Simulation summary

CaZn (Cmcm) was studied in DFT (PBEsol), where its lowest ω_opt(Γ) (< 0 if imaginary) equals 108.9 cm^-1.
ordered HfGe0.5Si0.5O4 (Cmm2) (constrained to the Hf2SnSiO8 lattice) was studied in DD-r²SCANH, where its theoretical band gap equals 5.04 eV.
Within WC, KLaO2 (P6_3/mmc) (remark: doubtful) is found to have an electron effective mass m* of 0.50 m0.
Within r2SCAN meta-GGA, BaB2PbO6 (R-3) ((10-10) biaxial strain, ε = +3%) is found to have a cell parameter along the c axis of 18.75 Å, a ρ of 5.405 g/cm³, a nearest-neighbor distance averaged over all atoms of 1.593 Å, a minimum distance from Ba to its nearest neighbors of 2.730 Å, a longest Ba bond length in the first coordination shell of 2.779 Å and a strain perpendicular to the (10-10) plane of -2.490 %.
Within PET-MAD-S 1.6 (machine-learned potential), Ag2H6N2IBr (Pm) is found to have a ΔHf of -0.41 eV/atom.
ordered GeS0.2Se0.4Te0.4 (R3m) was studied in DFT-LDA (remark: doubtful: it includes the strain energy of another functional's geometry), where its ΔHf equals -0.18 eV/atom.
Within SG4, SrPd7 (Fm-3m) is found to have a density of states N(E) averaged over approximately EF ± 0.2 eV of 1.404 states/eV per atom, a VRH shear modulus G of 47.11 GPa, a polycrystalline Young's modulus (Hill) of 127.8 GPa, an elastic modulus C11 of 183.4 GPa, an elastic modulus C12 of 130.1 GPa and an elastic modulus C44 of 68.90 GPa.
TiMo3 (P4/mmm) was studied in r2SCAN meta-GGA, where its ρ equals 8.916 g/cm³, its nearest-neighbor distance averaged over all atoms equals 2.728 Å, its a equals 4.452 Å, its cell parameter along the c axis equals 3.154 Å and its average of the 8 shortest interatomic distances from the Mo site equals 2.728 Å.
PbCdSe2 (R3m) (constrained to the HgCdSe2 lattice) was studied in HSE06 hybrid DFT, where its theoretical Eg^dir equals 1.694 eV.
Within HSEsol, TiNbMoCu (F-43m) (+1% (001) biaxial strain, out-of-plane dimension fixed) is found to have a density of states N(E) averaged over approximately EF ± 0.2 eV of 0.754 states/eV per atom, a mean carrier speed at the Fermi energy of 4.168 10⁵ m/s, an energy relative to the unstrained structure of 3.861 meV/atom and a mean in-plane stress (negative in compression) of 3.926 GPa.
CsK2Br3 (I4/mmm) was studied in r2SCAN meta-GGA (remark: without LO-TO splitting), where its highest optical phonon frequency at Γ equals 118 cm^-1.
B2PAs (Pmc2_1) ((001) biaxial strain, ε = +2.4%) was studied in HSE06 hybrid DFT, where its a equals 3.346 Å, its b lattice parameter equals 5.800 Å, its cell parameter along the c axis equals 5.402 Å, its ρ equals 4.039 g/cm³, its nearest-neighbor distance averaged over all atoms equals 2.016 Å and its minimum distance from As to its nearest neighbors equals 2.080 Å.
Within r2SCAN meta-GGA, GaAl5P6 (P-4m2) (under 2 GPa pressure) is found to have an orientation-averaged phonon thermal conductivity at 300 K of 54.10 W/m-K, an in-plane (⊥ c) lattice thermal conductivity at 300 K of 62.20 W/m-K, a c-axis phonon thermal conductivity κph at T = 300 K of 37.89 W/m-K and an average lattice thermal conductivity of the isotopically pure crystal at 300 K of 54.81 W/m-K.
AlBN2 (Pmn2_1) was studied in LAK, where its volume equals 8.1 A^3/atom.
Within rVV10, AgCd2BO4 (I-42m) is found to have a density of states N(E) averaged over approximately EF ± 0.2 eV of 0.113 states/eV per atom.
ordered Sr0.5Ca1.5SnO4 (Pm) was studied in G0W0+BSE, where its BSE refractive index at 589 nm equals 1.984.
Mo3TiC2Ge2 (P3m1) was studied in r²SCAN+SOC (remark: doubtful), where its density of states N(E) averaged over approximately EF ± 0.2 eV equals 0.420 states/eV per atom.
TiNb (Fd-3m) was studied in PET-OMat-S (machine-learned potential), where its volume equals 17.8 A^3/atom.
ZrSi2 (Cmcm) (+3% uniaxial strain along [100], other dimensions held) was studied in WC, where its density of states N(E) averaged over approximately EF ± 0.2 eV equals 0.290 states/eV per atom.
ZnAlBO4 (I-4) ((001) biaxial strain, ε = +0.8%) was studied in DFT-LDA, where its volume equals 9.9 A^3/atom.
SrYPt2 (Amm2) (constrained to the CaYPt2 lattice) was studied in r2SCAN meta-GGA, where its intrinsic resistivity at 300 K equals 14.6 uOhm cm.
PbSn3TeSe3 (Amm2) was studied in Hartree-Fock (remark: doubtful: it includes the strain energy of another functional's geometry), where its formation energy referenced to the Cmmm phases of PbSn3Te4 and PbSn3Se4 equals -32.93 meV/atom.
Within DD-r²SCANH, Cs2TlTaSe4 (I-42m) is found to have a theoretical band gap of 3.97 eV.
Within DFT (PBEsol), LiNa2SbSeS3 (Cm) is found to have a lowest ω_opt(Γ) (< 0 if imaginary) of 60.74 cm^-1, an average electronic part of the relative permittivity of 5.511 and a static refractive index n(0) averaged over directions of 2.348.